Calculated properties

We ran r²SCAN+rVV10 on a shorted capacitor of wurtzite Al0.67Sc0.33N (0001) between B-ended ZrB2(0001) electrodes (8 cation planes thick, ordered alloy with zigzag chains of the rarer cation, AlB2-type ZrB2 strained to fit the film, abrupt single-domain model, planes counted from the interface that the polarization points away from) (remark: not checked against measurements) and found that its polar cation–anion off-centring along the film normal in cation layer 7 is 0.53 Å and its polar cation–anion off-centring along the film normal in cation layer 8 is 0.55 Å.
We ran r²SCAN+rVV10 on a shorted BaTiO3-based FeCAP (P4mm phase, (001) orientation) with Pt(001) electrodes (17 cation planes thick, ending in BaO, at -2% biaxial strain, fcc Pt strained to fit the film, abrupt single-domain model, planes counted from the interface that the polarization points away from) (remark: not checked against measurements) and found that its polar cation–anion off-centring along the film normal in cation layer 7 is 0.22 Å, its polar cation–anion off-centring along the film normal in cation layer 8 is 0.21 Å, its polar cation–anion off-centring along the film normal in cation layer 9 is 0.22 Å, its polar cation–anion off-centring along the film normal in cation layer 10 is 0.21 Å, its polar cation–anion off-centring along the film normal in cation layer 11 is 0.21 Å and its polar cation–anion off-centring along the film normal in cation layer 12 is 0.21 Å.
We ran r²SCAN+rVV10 on (0001)-oriented wurtzite Al0.67Sc0.33N between shorted (111)-oriented aluminum electrodes (8 cation planes thick, ordered alloy with zigzag chains of the rarer cation, fcc Al strained to fit the film, abrupt single-domain model, with 1/3 N added for each outermost cation at its top interface, polarized toward the top interface, planes counted from the interface that the polarization points away from) (remark: not checked against measurements; an electrode reconstructed) and found that its polar cation–anion off-centring along the film normal in cation layer 7 is 0.49 Å and its polar cation–anion off-centring along the film normal in cation layer 8 is 0.53 Å.
We ran r²SCAN+rVV10 on (0001)-oriented wurtzite AlN between shorted (111)-oriented molybdenum electrodes (8 cation planes thick, bcc Mo strained to fit the film, abrupt single-domain model, planes counted from the interface that the polarization points away from) (remark: not checked against measurements; an electrode reconstructed) and found that its polar cation–anion off-centring along the film normal in cation layer 7 is 0.59 Å and its polar cation–anion off-centring along the film normal in cation layer 8 is 0.64 Å.
We ran r²SCAN+rVV10 on a short-circuited RhAl(001)/Al0.67Sc0.33N(0001)/RhAl(001) capacitor with a wurtzite film and Al-terminated electrodes (8 cation planes thick, ordered alloy with zigzag chains of the rarer cation, CsCl-type RhAl strained to fit the film, abrupt single-domain model, planes counted from the interface that the polarization points away from) (remark: not checked against measurements; the electrode is strained by up to 5.3%) and found that its polar cation–anion off-centring along the film normal in cation layer 7 is 0.53 Å and its polar cation–anion off-centring along the film normal in cation layer 8 is 0.57 Å.
When a shorted capacitor of tetragonal (P4mm) PbTiO3 (001) between Pd(001) electrodes (16 cation planes thick, ending in TiO2 below and PbO above, fcc Pd strained to fit the film, abrupt single-domain model, polarized away from the top interface, planes counted from the interface that the polarization points away from) is calculated with r²SCAN+rVV10 (remark: not checked against measurements), the polar cation–anion off-centring along the film normal in cation layer 7 is 0.21 Å, the polar cation–anion off-centring along the film normal in cation layer 8 is 0.18 Å, the polar cation–anion off-centring along the film normal in cation layer 9 is 0.21 Å, the polar cation–anion off-centring along the film normal in cation layer 10 is 0.18 Å, the polar cation–anion off-centring along the film normal in cation layer 11 is 0.21 Å and the polar cation–anion off-centring along the film normal in cation layer 12 is 0.18 Å.
When a short-circuited NbN(111)/Al0.75Y0.25N(0001)/NbN(111) capacitor with a wurtzite film and N-terminated electrodes (thickness 8 cation layers, zigzag-chain ordering of the minority cation, B1-NbN strained to the film's in-plane lattice, single domain, abrupt interfaces, P pointing from the first layer to the last) is calculated with r²SCAN+rVV10 (remark: not checked against measurements; the electrode is strained by up to 7.4%; an electrode reconstructed), the polar cation–anion off-centring along the film normal in cation layer 7 is 0.55 Å and the polar cation–anion off-centring along the film normal in cation layer 8 is 0.57 Å.
When a shorted capacitor of wurtzite Al0.67Sc0.33N (0001) between Ti-ended TiN(111) electrodes (8 cation planes thick, ordered alloy with zigzag chains of the rarer cation, rock-salt TiN strained to fit the film, abrupt single-domain model, with 1 N added for each outermost cation at its top interface, polarized away from the top interface, planes counted from the interface that the polarization points away from) is calculated with r²SCAN+rVV10 (remark: not checked against measurements; the electrode is strained by up to 5.6%; an electrode reconstructed), the polar cation–anion off-centring along the film normal in cation layer 7 is 0.48 Å and the polar cation–anion off-centring along the film normal in cation layer 8 is 0.52 Å.
When a P4mm PbTiO3(001) slab between two SrO-terminated SrRuO3(001) electrodes held at the same potential (17 cation planes thick, ending in TiO2, cubic perovskite SrRuO3 strained to fit the film, abrupt single-domain model, with Zr in place of all the outermost cations at its top interface, polarized away from the top interface, planes counted from the interface that the polarization points away from) is calculated with r²SCAN+rVV10 (remark: not checked against measurements), the polar cation–anion off-centring along the film normal in cation layer 7 is 0.25 Å, the polar cation–anion off-centring along the film normal in cation layer 8 is 0.31 Å, the polar cation–anion off-centring along the film normal in cation layer 9 is 0.25 Å, the polar cation–anion off-centring along the film normal in cation layer 10 is 0.31 Å, the polar cation–anion off-centring along the film normal in cation layer 11 is 0.25 Å and the polar cation–anion off-centring along the film normal in cation layer 12 is 0.31 Å.
We ran r²SCAN+rVV10 on a shorted PbTiO3-based FeCAP (P4mm phase, (001) orientation) with Pt(001) electrodes (17 cation planes thick, ending in PbO, at -2% biaxial strain, fcc Pt strained to fit the film, abrupt single-domain model, planes counted from the interface that the polarization points away from) (remark: not checked against measurements) and found that its polar cation–anion off-centring along the film normal in cation layer 7 is 0.60 Å, its polar cation–anion off-centring along the film normal in cation layer 8 is 0.43 Å, its polar cation–anion off-centring along the film normal in cation layer 9 is 0.59 Å, its polar cation–anion off-centring along the film normal in cation layer 10 is 0.43 Å, its polar cation–anion off-centring along the film normal in cation layer 11 is 0.59 Å and its polar cation–anion off-centring along the film normal in cation layer 12 is 0.43 Å.
We ran r²SCAN+rVV10 on a shorted capacitor of tetragonal (P4mm) PbZr0.5Ti0.5O3 (001) between Pt(001) electrodes (17 cation planes thick, ending in PbO, ordered alloy, fcc Pt strained to fit the film, abrupt single-domain model, planes counted from the interface that the polarization points away from) (remark: not checked against measurements) and found that its polar cation–anion off-centring along the film normal in cation layer 7 is 0.46 Å, its polar cation–anion off-centring along the film normal in cation layer 8 is 0.35 Å, its polar cation–anion off-centring along the film normal in cation layer 9 is 0.47 Å, its polar cation–anion off-centring along the film normal in cation layer 10 is 0.35 Å, its polar cation–anion off-centring along the film normal in cation layer 11 is 0.47 Å and its polar cation–anion off-centring along the film normal in cation layer 12 is 0.35 Å.
We ran r²SCAN+rVV10 on a short-circuited TiC(111)/Al0.67Sc0.33N(0001)/TiC(111) capacitor with a wurtzite film and C-terminated electrodes (8 cation planes thick, ordered alloy with zigzag chains of the rarer cation, rock-salt TiC strained to fit the film, single domain, planes counted from the interface that the polarization points away from) (remark: not checked against measurements; the electrode is strained by up to 7.1%; an electrode reconstructed; an interface reacted) and found that its polar cation–anion off-centring along the film normal in cation layer 7 is 0.43 Å and its polar cation–anion off-centring along the film normal in cation layer 8 is 0.47 Å.
We ran r²SCAN+rVV10 on a wurtzite-type AlN(0001) layer contacted on both sides by grounded IrAl(110) electrodes (8 cation planes thick, CsCl-type IrAl strained to fit the film, abrupt single-domain model, polarized from bottom to top, with one N moved from the film's outermost layer into the electrode at the top interface, one per 83 Å², neutral cell, planes counted from the interface that the polarization points away from) (remark: not checked against measurements; the electrode is strained by up to 5.8%) and found that its polar cation–anion off-centring along the film normal in cation layer 7 is 0.59 Å and its polar cation–anion off-centring along the film normal in cation layer 8 is 0.64 Å.
We ran r²SCAN+rVV10 on a short-circuited ZrN(111)/Al0.67Sc0.33N(0001)/ZrN(111) capacitor with a wurtzite film and N-terminated electrodes (thickness 8 cation layers, zigzag-chain ordering of the minority cation, B1-ZrN strained to the film's in-plane lattice, single domain, abrupt interfaces, P pointing from the first layer to the last) (remark: not checked against measurements; an electrode reconstructed) and found that its polar cation–anion off-centring along the film normal in cation layer 7 is 0.46 Å and its polar cation–anion off-centring along the film normal in cation layer 8 is 0.47 Å.
When a P4mm KNbO3(001) slab between two NiO2-terminated LaNiO3(001) electrodes held at the same potential (17 cation planes thick, ending in KO, cubic perovskite LaNiO3 strained to fit the film, abrupt single-domain model, planes counted from the interface that the polarization points away from) is calculated with r²SCAN+rVV10 (remark: not checked against measurements), the polar cation–anion off-centring along the film normal in cation layer 7 is 0.07 Å, the polar cation–anion off-centring along the film normal in cation layer 8 is 0.12 Å, the polar cation–anion off-centring along the film normal in cation layer 9 is 0.07 Å, the polar cation–anion off-centring along the film normal in cation layer 10 is 0.12 Å, the polar cation–anion off-centring along the film normal in cation layer 11 is 0.07 Å and the polar cation–anion off-centring along the film normal in cation layer 12 is 0.12 Å.
When a shorted capacitor of wurtzite AlN (0001) between Mo-ended MoN(0001) electrodes (8 cation planes thick, NiAs-type MoN strained to fit the film, abrupt single-domain model, planes counted from the interface that the polarization points away from) is calculated with r²SCAN+rVV10 (remark: not checked against measurements), the polar cation–anion off-centring along the film normal in cation layer 7 is 0.60 Å and the polar cation–anion off-centring along the film normal in cation layer 8 is 0.64 Å.
We ran r²SCAN+rVV10 on a P4mm KNbO3(001) slab between two SrO-terminated SrIrO3(001) electrodes held at the same potential (17 cation planes thick, ending in NbO2, cubic perovskite SrIrO3 strained to fit the film, abrupt single-domain model, planes counted from the interface that the polarization points away from) (remark: not checked against measurements) and found that its polar cation–anion off-centring along the film normal in cation layer 7 is 0.12 Å, its polar cation–anion off-centring along the film normal in cation layer 8 is 0.07 Å, its polar cation–anion off-centring along the film normal in cation layer 9 is 0.12 Å, its polar cation–anion off-centring along the film normal in cation layer 10 is 0.07 Å, its polar cation–anion off-centring along the film normal in cation layer 11 is 0.11 Å and its polar cation–anion off-centring along the film normal in cation layer 12 is 0.06 Å.
When (0001)-oriented wurtzite Al0.67Sc0.33N between shorted (111)-oriented tantalum electrodes (8 cation planes thick, ordered alloy with zigzag chains of the rarer cation, bcc Ta strained to fit the film, single domain, planes counted from the interface that the polarization points away from) is calculated with r²SCAN+rVV10 (remark: not checked against measurements; the electrode is strained by up to 5.3%; an electrode reconstructed; an interface reacted), the polar cation–anion off-centring along the film normal in cation layer 7 is 0.49 Å and the polar cation–anion off-centring along the film normal in cation layer 8 is 0.24 Å.
We ran r²SCAN+rVV10 on (0001)-oriented wurtzite Al0.67Sc0.33N between shorted (111)-oriented palladium electrodes (8-cation-layer monodomain film, minority cations ordered in zigzag chains, sharp interfaces, fcc Pd electrodes strained to the film lattice, layer index increasing in the direction of the polarization) (remark: not checked against measurements) and found that its polar cation–anion off-centring along the film normal in cation layer 7 is 0.49 Å and its polar cation–anion off-centring along the film normal in cation layer 8 is 0.54 Å.
When a short-circuited NbN(111)/GaN(0001)/NbN(111) capacitor with a wurtzite film and N-terminated electrodes (8-cation-layer film, NaCl-type NbN coherently strained to it, single domain, atomically abrupt interfaces, polarization pointing from layer 1 to the last layer) is calculated with r²SCAN+rVV10 (remark: not checked against measurements), the polar cation–anion off-centring along the film normal in cation layer 7 is 0.63 Å and the polar cation–anion off-centring along the film normal in cation layer 8 is 0.63 Å.
When the W/o-Hf0.5Zr0.5O2/W stack in short circuit ((001)-oriented Pca2_1 film, (110)-oriented metal) (8 cation planes thick, ordered alloy, bcc W strained to fit the film, abrupt single-domain model, polarization counted from cubic fluorite, with Nb in place of all the outermost cations and 1/2 O added for each outermost cation at its top interface, polarized away from the top interface, planes counted from the interface that the polarization points away from) is calculated with r²SCAN+rVV10 (remark: not checked against measurements), the polar cation–anion off-centring along the film normal in cation layer 7 is 0.31 Å.
We ran r²SCAN+rVV10 on a P4mm PbZr0.5Ti0.5O3(001) slab between two MoO2-terminated SrMoO3(001) electrodes held at the same potential (17 cation planes thick, ending in PbO, ordered alloy, cubic perovskite SrMoO3 strained to fit the film, abrupt single-domain model, planes counted from the interface that the polarization points away from) (remark: not checked against measurements) and found that its polar cation–anion off-centring along the film normal in cation layer 7 is 0.43 Å, its polar cation–anion off-centring along the film normal in cation layer 8 is 0.32 Å, its polar cation–anion off-centring along the film normal in cation layer 9 is 0.43 Å, its polar cation–anion off-centring along the film normal in cation layer 10 is 0.32 Å, its polar cation–anion off-centring along the film normal in cation layer 11 is 0.43 Å and its polar cation–anion off-centring along the film normal in cation layer 12 is 0.32 Å.
We ran r²SCAN+rVV10 on a short-circuited TiC(111)/GaN(0001)/TiC(111) capacitor with a wurtzite film and C-terminated electrodes (8 cation planes thick, rock-salt TiC strained to fit the film, single domain, planes counted from the interface that the polarization points away from) (remark: not checked against measurements; an interface reacted) and found that its polar cation–anion off-centring along the film normal in cation layer 7 is 0.69 Å and its polar cation–anion off-centring along the film normal in cation layer 8 is -2.44 Å.
We ran r²SCAN+rVV10 on a shorted capacitor of wurtzite Al0.67Sc0.33N (0001) between Pt(111) electrodes (8 cation planes thick, ordered alloy with zigzag chains of the rarer cation, fcc Pt strained to fit the film, abrupt single-domain model, with 1/3 N added for each outermost cation at its top interface, polarized toward the top interface, planes counted from the interface that the polarization points away from) (remark: not checked against measurements) and found that its polar cation–anion off-centring along the film normal in cation layer 7 is 0.50 Å and its polar cation–anion off-centring along the film normal in cation layer 8 is 0.55 Å.